First-principles data

NiMnF4 in P-42_1m | HSE06 | theoretical least direct gap: 5.07 eV | density: 4.30 g/cm³
RbLuZnSe3 in Cmcm | HSE06 | theoretical least direct gap: 3.13 eV
Ca4CoO5 in C2/m | r2SCAN+U+rVV10 | theoretical least direct gap: 3.31 eV
K2Ca(CO3)2 in R-3m | PBE | theoretical least direct gap: 4.35 eV
PbIBr in I4/m | r2SCAN+rVV10 | theoretical least direct gap: 3.04 eV
ytterbium(II) iodide in P6_3mc | HSE06 | theoretical least direct gap: 3.11 eV
MnTcO3 in R3c | HSE06 | theoretical least direct gap: 2.66 eV | density: 6.09 g/cm³
strontium cyanamide in I4/mcm | HSE06 | theoretical least direct gap: 4.47 eV